Calculated properties

Calculations on Sc$_5$Bi$_2$ (space group Cmcm, #63) with r2SCAN, from the optical spectrum yield a plasma frequency ω$_p$ of the free electrons of 2.28 eV.
Calculations on Ni2Zn2Ge (space group P-3m1) (wavelength: 555, thickness: 200) with PBEsol, from the optical spectrum yield a plasma frequency ω$_p$ of the free electrons of 6.12 eV.
With r2SCAN+rVV10, from the optical spectrum, we obtain for YNiIn$_2$ (space group Cmcm, #63) a plasma frequency ω$_p$ of the free electrons of 3.77 eV.
With r2SCAN, from the optical spectrum, we obtain for Ni$_3$Cu$_5$ (space group R$\bar{3}$m, #166) a plasma frequency ω$_p$ of the free electrons of 7.02 eV.
Calculations on Li$_2$SrZn$_2$Si$_2$ (space group R$\bar{3}$m, #166) with r2SCAN, from the optical spectrum yield a plasma frequency ω$_p$ of the free electrons of 2.21 eV.
Calculations on Hf$_5$C$_4$N (space group Immm, #71) with r2SCAN, from the optical spectrum yield a plasma frequency ω$_p$ of the free electrons of 4.55 eV.
Calculations on gupeiite (Fe$_3$Si) with r2SCAN, from the optical spectrum yield a plasma frequency ω$_p$ of the free electrons of 6.29 eV.
With r2SCAN, from the optical spectrum, we obtain for YCoSn (space group Pnma, #62) a plasma frequency ω$_p$ of the free electrons of 1.62 eV.
With r2SCAN, from the optical spectrum, we obtain for HfW$_3$N$_4$ (space group Pm$\bar{3}$m, #221) a plasma frequency ω$_p$ of the free electrons of 7.54 eV.
Calculations on Ho3SnN (space group Pm-3m) (wavelength: 633, thickness: 10) with PBEsol, from the optical spectrum yield a plasma frequency ω$_p$ of the free electrons of 4.27 eV.
Calculations on Ba3Pt2 (space group R-3) with r2SCAN, from the optical spectrum yield a plasma frequency ω$_p$ of the free electrons of 1.79 eV.
With r2SCAN+rVV10, from the optical spectrum, we obtain for Bi2InS4 (space group R-3m) a plasma frequency ω$_p$ of the free electrons of 2.33 eV.
Calculations on Nb$_2$Mn$_3$Ir (space group P6$_3$/mmc, #194) with r2SCAN, from the optical spectrum yield a plasma frequency ω$_p$ of the free electrons of 1.51 eV.
Calculations on LiSr$_3$Tl (space group Cmcm, #63) with r2SCAN, from the optical spectrum yield a plasma frequency ω$_p$ of the free electrons of 2.37 eV.
Calculations on Zr$_3$C$_2$S (space group P6$_3$/mmc, #194) with r2SCAN, from the optical spectrum yield a plasma frequency ω$_p$ of the free electrons of 3.15 eV.
With PBEsol, from the optical spectrum, we obtain for anti-ThCr2Si2-type La$_2$BiO$_2$ (wavelength: 555, thickness: 200) a plasma frequency ω$_p$ of the free electrons of 4.08 eV.